Simulation summary

We ran HSE06 on a free-standing 2D crystal of CdCl<sub>2</sub> and found that its electron affinity is 3.59 eV.
We ran HSE06@PBE on a sheet of HfSn2SSe5 (remark: doubtful) and found that its electron affinity is 5.45 eV.
When a free-standing 2D crystal of Bi<sub>2</sub>SeTe<sub>2</sub> is calculated with PBE+D3, the electron affinity is 4.45 eV.
We ran PBE on a free-standing 2D crystal of GeSbSe<sub>4</sub>Y (on the lattice of GeBiSbSe4) and found that its electron affinity is 4.60 eV.
When a sheet of BiSbSe2Te is calculated with PBEsol, the electron affinity is 4.78 eV.
We ran PW91 on a free-standing 2D crystal of PtSSe (-1% biaxial strain in its plane) (remark: doubtful) and found that its electron affinity is 4.80 eV.
We ran PBE on a free-standing 2D crystal of Bi<sub>4</sub>Se<sub>3</sub>Te<sub>3</sub> (remark: doubtful) and found that its electron affinity is 4.63 eV.
We ran PBEsol on a free-standing 2D crystal of Se<sub>2</sub>Zr and found that its electron affinity is 5.20 eV.
When a free-standing 2D crystal of Bi<sub>4</sub>SeTe<sub>5</sub> (+1.2% uniaxial strain in its plane, at right angles to a shortest lattice vector) is calculated with PBE, the electron affinity is 4.54 eV.
When a free-standing 2D crystal of In<sub>6</sub>S<sub>2</sub>Se<sub>3</sub>Te (+1.2% biaxial strain in its plane) is calculated with LDA, the electron affinity is 4.87 eV.
When a free-standing 2D crystal of BiSb<sub>3</sub>Se<sub>4</sub>Te<sub>2</sub> (+0.8% biaxial strain in its plane) is calculated with PBE, the electron affinity is 4.87 eV.
We ran HSE03 on a sheet of BiTeI (-1% biaxial strain in its plane) (remark: doubtful) and found that its electron affinity is 4.12 eV.
When a free-standing 2D crystal of Se<sub>2</sub>Sn (-1.5% biaxial strain in its plane) is calculated with PBEsol, the electron affinity is 5.14 eV.
We ran PBEsol on a free-standing 2D crystal of Sb<sub>2</sub>Te<sub>3</sub> (-3% biaxial strain in its plane) and found that its electron affinity is 3.76 eV.
When a free-standing 2D crystal of Bi<sub>3</sub>SbTe<sub>6</sub> (-1.2% biaxial strain in its plane) is calculated with PBE, the electron affinity is 4.10 eV.
We ran MS2 on a free-standing 2D crystal of GaInSSe (+1% biaxial strain in its plane) and found that its electron affinity is 4.41 eV.
When a free-standing 2D crystal of GeO is calculated with r2SCAN, the electron affinity is 2.53 eV.
When a free-standing 2D crystal of GaSe (+2% biaxial strain in its plane) is calculated with PBEsol, the electron affinity is 4.15 eV.
When a free-standing 2D crystal of CrO<sub>6</sub>W is calculated with PBE (remark: doubtful), the electron affinity is 6.77 eV.
When a free-standing 2D crystal of AsSbSeTe<sub>2</sub> is calculated with PBEsol, the electron affinity is 4.18 eV.
When a free-standing 2D crystal of BiGeS<sub>4</sub>Sb is calculated with PBE (remark: doubtful), the electron affinity is 4.97 eV.
We ran revPBE on a sheet of MoS2 (+1.6% biaxial strain in its plane) and found that its electron affinity is 4.28 eV.
When a sheet of GeS (-2.4% biaxial strain in its plane) is calculated with PBE0@PBE, the electron affinity is 2.89 eV.
We ran HSE06 on a free-standing 2D crystal of In<sub>6</sub>SSe<sub>5</sub> (+2% uniaxial strain along a shortest lattice vector) and found that its electron affinity is 4.29 eV.